Q: What does r2SCAN-D4/SMD//B3LYP-D4 give for the aqueous cleavage of the Si-C bond of SiH-CH2 at a corner of the cage Si4(CH2)6, whose other corners bear H (a cluster model of SiC) by HF (3 additional explicit water molecules, 1 M etchant, direct pathway without adduct formation) (remark: this method missed its lab check)?
A: The Gibbs energy of the reactant complex relative to the separated reactants (25 °C) is 26.7 kJ/mol, the Gibbs energy of the first transition state relative to the separated reactants (2 H transfers, 25 °C) is 170.1 kJ/mol, the Gibbs energy of the intermediate relative to the separated reactants (with the bond whole, 25 °C) is 170.4 kJ/mol, the Gibbs energy of the second transition state relative to the separated reactants (Si-F forms and Si-C breaks, 25 °C) is 184.3 kJ/mol and the Gibbs energy of the product complex relative to the separated reactants (25 °C) is -62.7 kJ/mol.

Task: estimate the ωB97M-V/C-PCM//B3LYP-D4 result for the Si(OH)$_3$-C$_6$H$_5$ cluster (modelling a low-k film, as deposited or after a plasma) undergoing Si-C bond cleavage by HF in water (3 additional explicit water molecules, 1 M etchant, direct pathway without adduct formation) (remark: this method missed its lab check).
Answer: Gibbs energy of the reactant complex relative to the separated reactants (25 °C) 16.5 kJ/mol, Gibbs energy of the first transition state relative to the separated reactants (H transfer, 25 °C) 133.7 kJ/mol, Gibbs energy of the intermediate relative to the separated reactants (with the bond whole, 25 °C) 106.9 kJ/mol, Gibbs energy of the second transition state relative to the separated reactants (Si-F forms and Si-C breaks, 25 °C) 124.8 kJ/mol and Gibbs energy of the product complex relative to the separated reactants (25 °C) -94.1 kJ/mol

Task: estimate the PBE0-D3(BJ)/SMD//B3LYP-D4 result for the aqueous cleavage of the Si-Si bond of SiH(NH2)2-SiH3 (a cluster model of silicon-rich nitride) by F⁻ (extra explicit waters: 3, etchant: 1 M, mechanism: associative) (remark: this method missed its lab check).
Answer: Gibbs energy of the reactant complex relative to the separated reactants (25 °C) 32.3 kJ/mol, Gibbs energy of the first transition state relative to the separated reactants (Si-F forms, 25 °C) 46.5 kJ/mol, Gibbs energy of the first intermediate relative to the separated reactants (adduct, 25 °C) 32.7 kJ/mol, Gibbs energy of the second transition state relative to the separated reactants (Si-Si breaks, 25 °C) 55.8 kJ/mol, Gibbs energy of the second intermediate relative to the separated reactants (with the bond broken and a new group on the center, 25 °C) 39.3 kJ/mol and Gibbs energy of the third transition state relative to the separated reactants (H transfer, 25 °C) 58.8 kJ/mol

Q: What does DLPNO-CCSD(T)/CBS//B3LYP-D4 plus ωB97M-V/SMD solvation give for Si–O bond rupture on acid hydrolysis of Si(OH)$_3$-OH with H$_3$O⁺ in aqueous medium (1 M etchant, no further explicit water, associative path) (remark: this method missed its lab check; with so few waters the separated reactants lie too high, so the etchant seems too reactive)?
A: The Gibbs energy of the reactant complex relative to the separated reactants (25 °C) is 1.4 kJ/mol, the Gibbs energy of the first transition state relative to the separated reactants (Si-O forms, 25 °C) is 48.2 kJ/mol, the Gibbs energy of the intermediate relative to the separated reactants (adduct, 25 °C) is 28.0 kJ/mol, the Gibbs energy of the second transition state relative to the separated reactants (Si-O breaks, 25 °C) is 47.4 kJ/mol and the Gibbs energy of the product complex relative to the separated reactants (25 °C) is 1.9 kJ/mol.

Task: estimate the ωB97M-V/C-PCM//B3LYP-D4 result for the acid hydrolysis reaction of SiF$_3$-OZr(OH)$_3$ with H$_3$O⁺ (aqueous Si–O cleavage, Zr silicate cluster model) (extra explicit waters: 3, etchant: 1 M, mechanism: associative) (remark: this method missed its lab check; includes the metal's uptake of water; the metal may hold too few waters; forms with a further bridge, which can be much lower, were left out).
Answer: Gibbs energy of the reactant complex relative to the separated reactants (25 °C) -70.7 kJ/mol, Gibbs energy of the first transition state relative to the separated reactants (Si-O forms and H transfer, 25 °C) -24.7 kJ/mol, Gibbs energy of the first intermediate relative to the separated reactants (adduct, 25 °C) -47.5 kJ/mol, Gibbs energy of the second transition state relative to the separated reactants (H transfer, 25 °C) -2.9 kJ/mol, Gibbs energy of the second intermediate relative to the separated reactants (adduct, 25 °C) -38.9 kJ/mol and Gibbs energy of the third transition state relative to the separated reactants (Si-O breaks, 25 °C) -26.6 kJ/mol

Task: estimate the ωB97M-V/C-PCM//B3LYP-D4 result for the aqueous-phase oxidation of the silicon–germanium bond in Si(GeH$_3$)$_2$(OH)-GeH$_3$ (a model cluster for SiGe) using H$_2$O$_2$ as the oxidant along with HCl (stepwise oxidation mechanism, with 3 additional explicit waters, etchant as a preformed complex at 1 M) (remark: this method missed its lab check).
Answer: Gibbs energy of the reactant complex relative to the separated reactants (25 °C) 24.9 kJ/mol, Gibbs energy of the intermediate relative to the separated reactants (adduct, 25 °C) 54.1 kJ/mol and Gibbs energy of the product complex relative to the separated reactants (25 °C) -444.2 kJ/mol

Task: estimate the r2SCAN-D4/SMD//B3LYP-D4 result for the aqueous reaction Ge(OH)$_3$-OH + HF (Ge-O bond cleavage) (extra explicit waters: 3, etchant: 1 M, mechanism: associative) (remark: this method missed its lab check).
Answer: Gibbs energy of the reactant complex relative to the separated reactants (25 °C) 10.7 kJ/mol, Gibbs energy of the second intermediate relative to the separated reactants (adduct, 25 °C) -3.0 kJ/mol and Gibbs energy of the product complex relative to the separated reactants (25 °C) 6.1 kJ/mol

Task: estimate the PBE0-D3(BJ)/SMD//B3LYP-D4 result for the aqueous oxidation of the Si-H bond of SiH(SiH3)2-H (a cluster model of silicon) by HO2⁻ (4 further explicit waters, etchant at 1 mol/L, multistep oxidation) (remark: this method missed its lab check).
Answer: Gibbs energy of the reactant complex relative to the separated reactants (25 °C) 20.2 kJ/mol, Gibbs energy of the first transition state relative to the separated reactants (Si-O forms, 25 °C) 39.2 kJ/mol, Gibbs energy of the intermediate relative to the separated reactants (adduct, 25 °C) 29.5 kJ/mol, Gibbs energy of the second transition state relative to the separated reactants (H-O forms, Si-H breaks and O-O breaks, 25 °C) 70.2 kJ/mol and Gibbs energy of the product complex relative to the separated reactants (25 °C) -406.1 kJ/mol

Q: What does PBE0-D3(BJ)/SMD//B3LYP-D4 give for HF-induced Al–O bond scission in Al(OH)$_2$(H$_2$O)-OSi(OH)$_3$ (a cluster representing aluminum silicate) in water (3 additional explicit water molecules, 1 M etchant, pathway in which the metal first binds the incoming group) (remark: this method missed its lab check; includes the metal's uptake of water; the metal may hold too few waters; forms with a further bridge, which can be much lower, were left out)?
A: The Gibbs energy of the reactant complex relative to the separated reactants (25 °C) is -9.6 kJ/mol, the Gibbs energy of the first intermediate relative to the separated reactants (with the bond whole and a new group other than water on the metal, 25 °C) is -47.6 kJ/mol and the Gibbs energy of the second transition state relative to the separated reactants (H transfer, 25 °C) is -23.1 kJ/mol.

Task: estimate the ωB97M-V/C-PCM//B3LYP-D4 result for the aqueous cleavage of the Ge-N bond of GeF3-NH2 (a cluster model of the oxidised surface of a nitride of Ge) by HF2⁻ (3 further explicit waters, etchant at 1 mol/L, associative path) (remark: this method missed its lab check).
Answer: Gibbs energy of the reactant complex relative to the separated reactants (25 °C) 35.9 kJ/mol, Gibbs energy of the first intermediate relative to the separated reactants (adduct, 25 °C) -18.1 kJ/mol, Gibbs energy of the second transition state relative to the separated reactants (2 H transfers, 25 °C) -13.7 kJ/mol, Gibbs energy of the second intermediate relative to the separated reactants (adduct, 25 °C) -23.7 kJ/mol, Gibbs energy of the third transition state relative to the separated reactants (3 H transfers, 25 °C) -19.5 kJ/mol and Gibbs energy of the third intermediate relative to the separated reactants (adduct, 25 °C) -52.0 kJ/mol

Task: estimate the ωB97M-V/C-PCM//B3LYP-D4 result for hydrolysis of the Ti–O bond in the TiO$_2$ cluster model Ti(OH)$_3$-OTi(OH)$_3$ by H2O in aqueous solution (hydrolytic cleavage in neat water with 6 additional explicit waters) (remark: this method missed its lab check; includes the metal's uptake of water; the metal may hold too few waters; forms with a further bridge, which can be much lower, were left out).
Answer: Gibbs energy of the reactant complex relative to the separated reactants (25 °C) -12.7 kJ/mol, Gibbs energy of the transition state relative to the separated reactants (Ti-O breaks, 25 °C) 27.6 kJ/mol and Gibbs energy of the product complex relative to the separated reactants (25 °C) 30.5 kJ/mol

Task: estimate the ωB97M-V/SMD//B3LYP-D4 result for the aqueous cleavage of the Ge-O bond of Ge(GeH3)2(OH)-OGeH3 (a cluster model of germanium's native oxide) by F⁻ (extra explicit waters: 3, etchant: 1 M, mechanism: associative) (remark: this method missed its lab check).
Answer: Gibbs energy of the reactant complex relative to the separated reactants (25 °C) 28.0 kJ/mol, Gibbs energy of the first transition state relative to the separated reactants (Ge-F forms, 25 °C) 47.7 kJ/mol, Gibbs energy of the intermediate relative to the separated reactants (adduct, 25 °C) 38.9 kJ/mol, Gibbs energy of the second transition state relative to the separated reactants (Ge-O breaks and H transfer, 25 °C) 77.1 kJ/mol and Gibbs energy of the product complex relative to the separated reactants (25 °C) 60.2 kJ/mol

Q: What does ωB97M-V/SMD//B3LYP-D4 give for the aqueous cleavage of the Si-Ge bond of SiH2-Ge on an edge of a ten-atom cage cut from silicon and capped with H, as on a (100) face, with Si elsewhere (a cluster model of SiGe) by F⁻ (extra explicit waters: 3, etchant: 1 M, mechanism: associative) (remark: this method missed its lab check)?
A: The Gibbs energy of the reactant complex relative to the separated reactants (25 °C) is 30.4 kJ/mol, the Gibbs energy of the first transition state relative to the separated reactants (Si-F forms, 25 °C) is 52.7 kJ/mol, the Gibbs energy of the first intermediate relative to the separated reactants (adduct, 25 °C) is 38.6 kJ/mol, the Gibbs energy of the second intermediate relative to the separated reactants (with the bond broken and a new group on the center, 25 °C) is 43.3 kJ/mol, the Gibbs energy of the third transition state relative to the separated reactants (Si-O forms and H transfer, 25 °C) is 85.3 kJ/mol and the Gibbs energy of the product complex relative to the separated reactants (25 °C) is -3.2 kJ/mol.

Q: What does PBE0-D3(BJ)/SMD//B3LYP-D4 give for HF-assisted aqueous H$_2$O$_2$ oxidation of Si-H in the SiH$_2$(SiH$_3$)-H model cluster of silicon (stepwise oxidation mechanism, with 3 additional explicit waters, etchant as a preformed complex at 1 M) (remark: this method missed its lab check)?
A: The Gibbs energy of the reactant complex relative to the separated reactants (25 °C) is 27.6 kJ/mol, the Gibbs energy of the first transition state relative to the separated reactants (Si-F forms and 2 H transfers, 25 °C) is 86.3 kJ/mol, the Gibbs energy of the intermediate relative to the separated reactants (adduct, 25 °C) is 78.8 kJ/mol, the Gibbs energy of the second transition state relative to the separated reactants (H-O forms, Si-H breaks, O-O breaks and H transfer, 25 °C) is 129.9 kJ/mol and the Gibbs energy of the product complex relative to the separated reactants (25 °C) is -394.1 kJ/mol.

Q: What does ωB97M-V/SMD//B3LYP-D4 give for Si–C bond cleavage in the SiC or SiCO cluster model Si(OH)$_3$-CH$_2$Si(OH)$_3$ by HF$_2$⁻ in aqueous solution (extra explicit waters: 3, etchant: 1 M, mechanism: associative) (remark: this method missed its lab check)?
A: The Gibbs energy of the reactant complex relative to the separated reactants (25 °C) is 5.5 kJ/mol, the Gibbs energy of the first transition state relative to the separated reactants (Si-F forms, 25 °C) is 54.4 kJ/mol, the Gibbs energy of the intermediate relative to the separated reactants (adduct, 25 °C) is 28.4 kJ/mol, the Gibbs energy of the second transition state relative to the separated reactants (Si-C breaks and H transfer, 25 °C) is 137.8 kJ/mol and the Gibbs energy of the product complex relative to the separated reactants (25 °C) is -91.4 kJ/mol.

Task: estimate the ωB97M-V/C-PCM//B3LYP-D4 result for In$_2$O$_3$ etching in water (cluster In(OH)$_2$(H$_2$O)-OIn(OH)$_2$(H$_2$O), In-O bond broken by 2 HF) (via initial addition of the incoming ligand to the metal, 1 M etchant as a preformed complex, 3 added explicit waters) (remark: this method missed its lab check; includes the metal's uptake of water; the metal may hold too few waters; forms with a further bridge, which can be much lower, were left out).
Answer: Gibbs energy of the reactant complex relative to the separated reactants (25 °C) -115.6 kJ/mol, Gibbs energy of the first transition state relative to the separated reactants (In-F forms, 25 °C) -102.1 kJ/mol, Gibbs energy of the first intermediate relative to the separated reactants (with the bond whole and a new group other than water on the metal, 25 °C) -145.3 kJ/mol, Gibbs energy of the second transition state relative to the separated reactants (In-F forms, 25 °C) -102.9 kJ/mol, Gibbs energy of the second intermediate relative to the separated reactants (with the bond whole and a new group other than water on the metal, 25 °C) -152.2 kJ/mol and Gibbs energy of the third transition state relative to the separated reactants (In-O breaks, 25 °C) -103.8 kJ/mol

Task: estimate the PBE0-D3(BJ)/SMD//B3LYP-D4 result for H$_3$PO$_4$ attack on a TaO(OH)$_2$-OTaO(OH)$_2$ cluster representing Ta$_2$O$_5$ with Ta–O bond rupture in aqueous medium (2 additional explicit water molecules, 1 M etchant, pathway in which the metal first binds the incoming group) (remark: this method missed its lab check; includes the metal's uptake of water; the metal may hold too few waters; forms with a further bridge, which can be much lower, were left out).
Answer: Gibbs energy of the reactant complex relative to the separated reactants (25 °C) -54.6 kJ/mol, Gibbs energy of the first transition state relative to the separated reactants (Ta-O forms, 25 °C) -45.4 kJ/mol, Gibbs energy of the first intermediate relative to the separated reactants (with the bond whole and a new group other than water on the metal, 25 °C) -82.6 kJ/mol, Gibbs energy of the second transition state relative to the separated reactants (Ta-O forms, 25 °C) -78.8 kJ/mol, Gibbs energy of the second intermediate relative to the separated reactants (with the bond whole and a new group other than water on the metal, 25 °C) -100.8 kJ/mol and Gibbs energy of the third transition state relative to the separated reactants (Ta-O breaks, 25 °C) -36.4 kJ/mol

Q: What does LC-ωPBE-D3(BJ)/SMD//B3LYP-D4 give for the aqueous oxidation of the Si-Sb bond of SiF3-SbH2 (a cluster model of antimony-doped silicon) by HO2⁻ (3 extra explicit H2O, [etchant] = 1 M, multistep oxidation pathway) (remark: this method missed its lab check)?
A: The Gibbs energy of the reactant complex relative to the separated reactants (25 °C) is 19.1 kJ/mol, the Gibbs energy of the intermediate relative to the separated reactants (adduct, 25 °C) is -47.3 kJ/mol, the Gibbs energy of the second transition state relative to the separated reactants (Sb-O forms, Si-Sb breaks, O-O breaks and H transfer, 25 °C) is -9.8 kJ/mol and the Gibbs energy of the product complex relative to the separated reactants (25 °C) is -481.4 kJ/mol.

Task: estimate the ωB97M-V/C-PCM//B3LYP-D4 result for the F⁻-induced scission of the In–O bond of In(OH)$_2$(H$_2$O)-OSi(OH)$_3$ (a model cluster for In silicate) in water (3 additional explicit water molecules, 1 M etchant, pathway in which the metal first binds the incoming group) (remark: this method missed its lab check; includes the metal's uptake of water; the metal may hold too few waters; forms with a further bridge, which can be much lower, were left out).
Answer: Gibbs energy of the reactant complex relative to the separated reactants (25 °C) -41.7 kJ/mol, Gibbs energy of the first transition state relative to the separated reactants (In-F forms, 25 °C) -24.3 kJ/mol, Gibbs energy of the second transition state relative to the separated reactants (2 H transfers, 25 °C) -33.8 kJ/mol and Gibbs energy of the third transition state relative to the separated reactants (In-O breaks, 25 °C) -32.1 kJ/mol

Q: What does r2SCAN-D4/SMD//B3LYP-D4 give for the aqueous cleavage of the Ge-Ge bond of GeH3-GeH3 (a cluster model of germanium) by NH2O⁻ (3 additional explicit water molecules, 1 M etchant, direct pathway without adduct formation) (remark: this method missed its lab check)?
A: The Gibbs energy of the reactant complex relative to the separated reactants (25 °C) is 26.6 kJ/mol, the Gibbs energy of the intermediate relative to the separated reactants (with the bond broken and a new group on the center, 25 °C) is 78.0 kJ/mol, the Gibbs energy of the second transition state relative to the separated reactants (Ge-O forms and H transfer, 25 °C) is 107.3 kJ/mol and the Gibbs energy of the product complex relative to the separated reactants (25 °C) is 37.9 kJ/mol.

Q: What does ωB97M-V/C-PCM//B3LYP-D4 give for H$_3$PO$_4$ attack on a Ga(OH)F(H$_2$O)-OGa(OH)$_2$(H$_2$O) cluster representing Ga$_2$O$_3$ with Ga–O bond rupture in aqueous medium (3 additional explicit water molecules, 1 M etchant, pathway in which the metal first binds the incoming group) (remark: this method missed its lab check; includes the metal's uptake of water; the metal may hold too few waters; forms with a further bridge, which can be much lower, were left out)?
A: The Gibbs energy of the reactant complex relative to the separated reactants (25 °C) is -66.3 kJ/mol, the Gibbs energy of the first transition state relative to the separated reactants (Ga-O forms, 25 °C) is -32.7 kJ/mol, the Gibbs energy of the intermediate relative to the separated reactants (with the bond whole and a new group other than water on the metal, 25 °C) is -87.6 kJ/mol, the Gibbs energy of the second transition state relative to the separated reactants (Ga-O breaks, 25 °C) is -22.2 kJ/mol and the Gibbs energy of the product complex relative to the separated reactants (25 °C) is -73.8 kJ/mol.

Task: estimate the ωB97M-V/SMD//B3LYP-D4 result for cleavage of Si-C in Si(OH)F$_2$-CH$_2$SiH$_3$ by 2 HF (aq), cluster model of SiC or SiCO (associative mechanism, 3 additional explicit waters, preformed etchant complex at 1 mol/L) (remark: this method missed its lab check).
Answer: Gibbs energy of the reactant complex relative to the separated reactants (25 °C) 30.6 kJ/mol, Gibbs energy of the first transition state relative to the separated reactants (Si-F forms and 4 H transfers, 25 °C) 44.7 kJ/mol, Gibbs energy of the first intermediate relative to the separated reactants (adduct, 25 °C) 21.9 kJ/mol, Gibbs energy of the second transition state relative to the separated reactants (Si-F forms and H transfer, 25 °C) 47.2 kJ/mol, Gibbs energy of the second intermediate relative to the separated reactants (adduct, 25 °C) 31.4 kJ/mol and Gibbs energy of the third transition state relative to the separated reactants (Si-C breaks and 3 H transfers, 25 °C) 132.7 kJ/mol

Q: What does ωB97M-V/C-PCM//B3LYP-D4 give for the aqueous oxidation of the Si-Ge bond of SiH2-Ge on an edge of a ten-atom cage cut from silicon and capped with H, as on a (100) face, with Si elsewhere (a cluster model of SiGe) by HO2⁻ (3 extra explicit H2O, [etchant] = 1 M, multistep oxidation pathway) (remark: this method missed its lab check)?
A: The Gibbs energy of the reactant complex relative to the separated reactants (25 °C) is 28.2 kJ/mol, the Gibbs energy of the first transition state relative to the separated reactants (Si-O forms, 25 °C) is 30.8 kJ/mol, the Gibbs energy of the intermediate relative to the separated reactants (adduct, 25 °C) is -3.6 kJ/mol, the Gibbs energy of the second transition state relative to the separated reactants (Ge-O forms, Si-Ge breaks and O-O breaks, 25 °C) is 40.3 kJ/mol and the Gibbs energy of the product complex relative to the separated reactants (25 °C) is -382.9 kJ/mol.

Q: What does ωB97M-V/SMD//B3LYP-D4 give for the aqueous cleavage of the Si-Si bond of SiH(OH)-SiH2 in the ring SiH(OH)(SiH2)5 (a cluster model of amorphous silicon) by HF2⁻ (3 further explicit waters, etchant at 1 mol/L, associative path) (remark: this method missed its lab check)?
A: The Gibbs energy of the reactant complex relative to the separated reactants (25 °C) is 20.2 kJ/mol, the Gibbs energy of the first transition state relative to the separated reactants (Si-F forms and 2 H transfers, 25 °C) is 43.6 kJ/mol, the Gibbs energy of the first intermediate relative to the separated reactants (adduct, 25 °C) is 32.5 kJ/mol, the Gibbs energy of the second transition state relative to the separated reactants (Si-Si breaks, 25 °C) is 51.6 kJ/mol, the Gibbs energy of the second intermediate relative to the separated reactants (with the bond broken and a new group on the center, 25 °C) is 45.4 kJ/mol and the Gibbs energy of the third transition state relative to the separated reactants (3 H transfers, 25 °C) is 49.9 kJ/mol.

Task: estimate the r2SCAN-D4/SMD//B3LYP-D4 result for the aqueous cleavage of the Zr-N bond of ZrF3-NH2 (a cluster model of the oxidised surface of a nitride of Zr) by HF2⁻ (3 further explicit waters, etchant at 1 mol/L, a path on which the metal first binds the new group) (remark: this method missed its lab check; includes the metal's uptake of water; the metal may hold too few waters).
Answer: Gibbs energy of the reactant complex relative to the separated reactants (25 °C) -142.5 kJ/mol, Gibbs energy of the first transition state relative to the separated reactants (Zr-F forms and H transfer, 25 °C) -121.7 kJ/mol, Gibbs energy of the first intermediate relative to the separated reactants (with the bond whole and a new group other than water on the metal, 25 °C) -174.5 kJ/mol, Gibbs energy of the second transition state relative to the separated reactants (Zr-F forms, 25 °C) -150.8 kJ/mol, Gibbs energy of the second intermediate relative to the separated reactants (with the bond whole and a new group other than water on the metal, 25 °C) -206.1 kJ/mol and Gibbs energy of the third transition state relative to the separated reactants (Zr-N breaks, 25 °C) -165.7 kJ/mol

Q: What does ωB97M-V/SMD//B3LYP-D4 give for the aqueous oxidation of the Ge-Ge bond of GeH2(GeH3)-GeH3 (a cluster model of germanium) by HO2⁻ (1 further explicit water, etchant at 1 mol/L, one-step oxidation) (remark: this method missed its lab check; with so few waters the separated reactants lie too high, so the etchant seems too reactive)?
A: The Gibbs energy of the reactant complex relative to the separated reactants (25 °C) is 27.2 kJ/mol, the Gibbs energy of the transition state relative to the separated reactants (2 Ge-O bonds form, Ge-Ge breaks and O-O breaks, 25 °C) is 112.8 kJ/mol and the Gibbs energy of the product complex relative to the separated reactants (25 °C) is -316.9 kJ/mol.

Q: What does r2SCAN-D4/SMD//B3LYP-D4 give for the aqueous cleavage of the Ge-Ge bond of Ge(OH)F2-GeH3 (a cluster model of germanium) by F⁻ (3 further explicit waters, etchant at 1 mol/L, associative path) (remark: this method missed its lab check)?
A: The Gibbs energy of the reactant complex relative to the separated reactants (25 °C) is 21.3 kJ/mol, the Gibbs energy of the first transition state relative to the separated reactants (Ge-F forms and Ge-O forms, 25 °C) is 81.6 kJ/mol, the Gibbs energy of the first intermediate relative to the separated reactants (adduct, 25 °C) is 25.5 kJ/mol, the Gibbs energy of the second transition state relative to the separated reactants (Ge-Ge breaks, 25 °C) is 125.0 kJ/mol, the Gibbs energy of the second intermediate relative to the separated reactants (with the bond broken and a new group on the center, 25 °C) is 104.5 kJ/mol and the Gibbs energy of the third transition state relative to the separated reactants (2 H transfers, 25 °C) is 101.4 kJ/mol.

Q: What does ωB97M-V/SMD//B3LYP-D4 give for the attack of aqueous OH⁻ that breaks the Si–Si bond of the Si cluster model SiH$_3$-SiH$_3$ (extra explicit waters: 2, etchant: 1 M, mechanism: associative) (remark: this method missed its lab check)?
A: The Gibbs energy of the reactant complex relative to the separated reactants (25 °C) is 28.6 kJ/mol, the Gibbs energy of the first transition state relative to the separated reactants (Si-O forms, 25 °C) is 37.6 kJ/mol, the Gibbs energy of the first intermediate relative to the separated reactants (adduct, 25 °C) is 25.0 kJ/mol, the Gibbs energy of the second intermediate relative to the separated reactants (with the bond broken and a new group on the center, 25 °C) is 10.5 kJ/mol, the Gibbs energy of the third transition state relative to the separated reactants (H transfer, 25 °C) is 13.5 kJ/mol and the Gibbs energy of the product complex relative to the separated reactants (25 °C) is -86.3 kJ/mol.

Task: estimate the r2SCAN-D4/SMD//B3LYP-D4 result for Si-Ge bond oxidation in an aqueous medium with HO$_2$⁻ as the oxidant (SiGe represented by a SiF$_3$-Ge(GeH$_3$)$_3$ cluster) (3 extra explicit H2O, [etchant] = 1 M, multistep oxidation pathway) (remark: this method missed its lab check).
Answer: Gibbs energy of the reactant complex relative to the separated reactants (25 °C) 19.2 kJ/mol, Gibbs energy of the intermediate relative to the separated reactants (adduct, 25 °C) -57.3 kJ/mol, Gibbs energy of the second transition state relative to the separated reactants (Ge-O forms, Si-Ge breaks, O-O breaks and H transfer, 25 °C) -63.1 kJ/mol and Gibbs energy of the product complex relative to the separated reactants (25 °C) -499.2 kJ/mol

Q: What does LC-ωPBE-D3(BJ)/SMD//B3LYP-D4 give for the aqueous cleavage of the Si-N bond of Si(NH2)2(OH)-NHSiH3 (a cluster model of silicon nitride) by water (2 further explicit waters, in pure water, associative path) (remark: this method missed its lab check)?
A: The Gibbs energy of the reactant complex relative to the separated reactants (25 °C) is 15.3 kJ/mol, the Gibbs energy of the first transition state relative to the separated reactants (Si-O forms and 2 H transfers, 25 °C) is 58.2 kJ/mol, the Gibbs energy of the first intermediate relative to the separated reactants (adduct, 25 °C) is -4.3 kJ/mol, the Gibbs energy of the second transition state relative to the separated reactants (H transfer, 25 °C) is 32.5 kJ/mol, the Gibbs energy of the second intermediate relative to the separated reactants (adduct, 25 °C) is 33.1 kJ/mol and the Gibbs energy of the third intermediate relative to the separated reactants (adduct, 25 °C) is 15.9 kJ/mol.

Q: What does ωB97M-V/C-PCM//B3LYP-D4 give for Si-H bond oxidation by HO$_2$⁻ in water (Si cluster model Si(SiH$_3$)$_3$-H) (4 extra explicit H2O, [etchant] = 1 M, multistep oxidation pathway) (remark: this method missed its lab check)?
A: The Gibbs energy of the reactant complex relative to the separated reactants (25 °C) is 25.1 kJ/mol, the Gibbs energy of the first transition state relative to the separated reactants (Si-O forms, 25 °C) is 28.1 kJ/mol, the Gibbs energy of the intermediate relative to the separated reactants (adduct, 25 °C) is 15.5 kJ/mol and the Gibbs energy of the product complex relative to the separated reactants (25 °C) is -407.3 kJ/mol.

Task: estimate the ωB97M-V/C-PCM//B3LYP-D4 result for the aqueous oxidation of the Si-As bond of SiF3-AsH2 (a cluster model of arsenic-doped silicon) by H2O2 (3 extra explicit H2O, [etchant] = 1 M, multistep oxidation pathway) (remark: this method missed its lab check).
Answer: Gibbs energy of the reactant complex relative to the separated reactants (25 °C) 35.0 kJ/mol, Gibbs energy of the first transition state relative to the separated reactants (Si-O forms and H transfer, 25 °C) 47.3 kJ/mol, Gibbs energy of the intermediate relative to the separated reactants (adduct, 25 °C) 42.9 kJ/mol, Gibbs energy of the second transition state relative to the separated reactants (As-O forms, Si-As breaks, O-O breaks and H transfer, 25 °C) 75.8 kJ/mol and Gibbs energy of the product complex relative to the separated reactants (25 °C) -364.2 kJ/mol